Calculated properties

Q: What does HSE06 ΔSCF on r2SCAN+rVV10 geometries give for a surface Y atom (bonded to 5 O, and to O of the adsorbate; 1.3 Å below the adsorbate-free surface's top heavy atom) beside the adsorbed product of the step OH* + CF3COOH → O2CCF3* + H2O on bixbyite-phase Y2O3(111) after hydroxylation, with 3.1 OH/nm² in bridging positions (at a coverage of 0.52/nm²) (remark: its lab check passed, but had no case like this; its calibration, in a metal, may not carry over; the product may have lower forms; less sure for a transition metal in a compound)?
A: The Y 3d5/2 core-level binding energy (CLBE, from the surface's pre-adsorption vacuum level, aligned to one measured peak) is 160.23 eV.

Q: What does PBEsol ΔSCF on r2SCAN+rVV10 geometries give for a Y atom (in C12H14O3Y; bonded to 9 C, and to 2 O of the surface) of the adsorbed product of the step O-Y(MeCp)2* + O3 → O-Y(MeCp)(MeCpO3)* (earlier: Y(MeCp)3 binds at O-H and loses MeCp as MeCpH) on α-cristobalite SiO2(101) with 4.9 single silanols per nm² (coverage 0.61 per nm²) (remark: its lab check passed, but had no case like this; its calibration, in a metal, may not carry over; the product may have lower forms; less sure for a transition metal in a compound)?
A: The Y 3d5/2 core-level binding energy (CLBE, from the surface's pre-adsorption vacuum level, aligned to one measured peak) is 162.14 eV.